DFT results

isolated Ni(ads) at step B (triangular microfacet) of Ag(111) was studied in transition-state theory on PBEsol with r2SCAN+rVV10's prefactor (remark: the same calculation in r2SCAN+rVV10 missed its lab check on barriers), where its per-path rate constant for hopping along the foot of the step at 25 °C equals 1.1e+06 s⁻¹, its per-path rate constant for hopping along the foot of the step at 100 °C equals 2e+07 s⁻¹, its per-path rate constant for hopping along the foot of the step at 250 °C equals 5.7e+08 s⁻¹ and its per-path rate constant for hopping along the foot of the step at 400 °C equals 3.6e+09 s⁻¹. Within transition-state theory on RPBE with r2SCAN+rVV10's prefactor, isolated Ir(ads) at step B (triangular microfacet) of Re(0001) (remark: the same calculation in r2SCAN+rVV10 missed its lab check on barriers) is found to have a per-path rate constant for hopping along the foot of the step at 25 °C of 1.1 s⁻¹, a per-path rate constant for hopping along the foot of the step at 100 °C of 290 s⁻¹, a per-path rate constant for hopping along the foot of the step at 250 °C of 170000 s⁻¹ and a per-path rate constant for hopping along the foot of the step at 400 °C of 5.8e+06 s⁻¹. Within transition-state theory on RPBE, a single Ir adatom at a B step (with a triangular microfacet) of fcc Co(111) (remark: the same calculation in r2SCAN+rVV10 missed its lab check on barriers; the adatom is metastable, as it's lower once it enters or rearranges the surface) is found to have a per-path rate constant for hopping along the foot of the step at 25 °C of 290000 s⁻¹, a per-path rate constant for hopping along the foot of the step at 100 °C of 6.6e+06 s⁻¹, a per-path rate constant for hopping along the foot of the step at 250 °C of 2.3e+08 s⁻¹ and a per-path rate constant for hopping along the foot of the step at 400 °C of 1.6e+09 s⁻¹. Within transition-state theory on RPBE with r2SCAN+rVV10's prefactor, a single Co adatom at an A step (with a square microfacet) of Zn(0001) (remark: the same calculation in r2SCAN+rVV10 missed its lab check on barriers; the adatom is metastable, as it's lower once it enters or rearranges the surface; only a scale, as the barrier is under 3 kT) is found to have a per-path rate constant for hopping along the foot of the step at 25 °C of 3.4e+12 s⁻¹, a per-path rate constant for hopping along the foot of the step at 100 °C of 3.6e+12 s⁻¹, a per-path rate constant for hopping along the foot of the step at 250 °C of 3.8e+12 s⁻¹ and a per-path rate constant for hopping along the foot of the step at 400 °C of 4e+12 s⁻¹. Within transition-state theory on r2SCAN+rVV10, isolated Ta(ads) at step B (triangular microfacet) of Ir(111) (remark: this method missed its lab check on barriers; the program warned about an electronic state) is found to have a per-path rate constant for hopping along the foot of the step at 25 °C of 0.00045 s⁻¹, a per-path rate constant for hopping along the foot of the step at 100 °C of 0.59 s⁻¹, a per-path rate constant for hopping along the foot of the step at 250 °C of 2100 s⁻¹ and a per-path rate constant for hopping along the foot of the step at 400 °C of 200000 s⁻¹.